Computed values

Task: estimate the r2SCAN meta-GGA result for the 193Ir Mössbauer spectrum of Li4GeIrO6 [C2].
Answer: Ir isomer shift δ (vs. Ir metal) -0.95 mm/s

Task: estimate the r2SCAN meta-GGA result for the 193Ir Mössbauer spectrum of Ti2Nb2Ir [I4/mmm, No. 139].
Answer: Ir isomer shift δ (vs. Ir metal) 1.23 mm/s

Task: estimate the r2SCAN meta-GGA result for the 193Ir Mössbauer spectrum of TaNi2Ir [Amm2, No. 38].
Answer: Ir isomer shift δ (vs. Ir metal) 1.29 mm/s

Q: What does r2SCAN+rVV10 give for the 193Ir Mössbauer spectrum of ordered La3IrTe1.5Se0.5 [C2/m, No. 12]?
A: The Ir isomer shift δ (vs. Ir metal) is 3.70 mm/s.

Q: What does r2SCAN meta-GGA give for the 193Ir Mössbauer spectrum of K4Rh3IrS8 [R-3m, No. 166]?
A: The Ir isomer shift δ (vs. Ir metal) is -0.87 mm/s.

Q: What does r2SCAN meta-GGA give for the 193Ir Mössbauer spectrum of CaIr4Ge2 [P4_2/mnm, No. 136]?
A: The Ir isomer shift δ (vs. Ir metal) is -0.40 mm/s.

Q: What does r2SCAN meta-GGA give for the 193Ir Mössbauer spectrum of TiCoIrPt [Pmmm, No. 47]?
A: The Ir isomer shift δ (vs. Ir metal) is 0.76 mm/s.

Task: estimate the r2SCAN meta-GGA result for the 193Ir Mössbauer spectrum of Ba5Ir2 [C2/c, No. 15].
Answer: Ir isomer shift δ (vs. Ir metal) 2.35 mm/s

Q: What does r2SCAN meta-GGA give for the 193Ir Mössbauer spectrum of IrInGe [Pnma, No. 62]?
A: The Ir isomer shift δ (vs. Ir metal) is 0.06 mm/s.

Q: What does r2SCAN meta-GGA give for the 193Ir Mössbauer spectrum of La7Ir2Te2 [Imm2, No. 44]?
A: The Ir isomer shift δ (vs. Ir metal) is 2.74 mm/s.

Task: estimate the r2SCAN meta-GGA result for the 193Ir Mössbauer spectrum of Zr3Ir2AuAl3 [P-62m].
Answer: Ir isomer shift δ (vs. Ir metal) 1.56 mm/s

Task: estimate the r2SCAN meta-GGA result for the 193Ir Mössbauer spectrum of IrGa2 [Pnma, No. 62].
Answer: Ir isomer shift δ (vs. Ir metal) -0.53 mm/s

Task: estimate the r2SCAN meta-GGA result for the 193Ir Mössbauer spectrum of BaIrSn [P21/c].
Answer: Ir isomer shift δ (vs. Ir metal) 0.29 mm/s

Q: What does r2SCAN meta-GGA give for the 193Ir Mössbauer spectrum of TiIrZnAl [F-43m, No. 216]?
A: The Ir isomer shift δ (vs. Ir metal) is 1.19 mm/s and the quadrupole splitting (QS) at the Ir site is 0.00 mm/s.

Task: estimate the r2SCAN meta-GGA result for the 193Ir Mössbauer spectrum of Rh9Ir2Pd [P4/mmm].
Answer: Ir isomer shift δ (vs. Ir metal) 0.74 mm/s

Task: estimate the r2SCAN meta-GGA result for the 193Ir Mössbauer spectrum of Fe5Ni6Ir [Immm, No. 71].
Answer: Ir isomer shift δ (vs. Ir metal) 0.85 mm/s